Calculated properties

molybdenum hemicarbide (Pbcn), (100) biaxial strain, ε = +1%; OFR2; calculated E_gap 0.00 eV; vs observed: unstrained Mo2C (alpha-Mo2C, orthorhombic, Pbcn): band gap 0 eV (a metal, no gap)
In4GaB2Sb7 (Imm2); HSEsol; calculated E_gap 0.00 eV
CsAlS2 (C2/c), under uniaxial strain of -2.25% in the [010] direction, other dimensions fixed; evGW0@r²SCAN; calculated E_gap 5.70 eV
C14H14N4O6 (P-1); HSE06+D3(BJ); calculated E_gap 3.52 eV
Sr2CdSb2 (Cmc21), same cell size and shape as Ba2CdSb2; HSE06 hybrid DFT; calculated E_gap 0.97 eV
Cu2HPO4 (P1); DFT (PBEsol); calculated E_gap 1.53 eV
Cu2HPSe4 (P1); HSE06 hybrid DFT; calculated E_gap 1.30 eV
ScHfN (P-6m2); OFR2; calculated E_gap 0.00 eV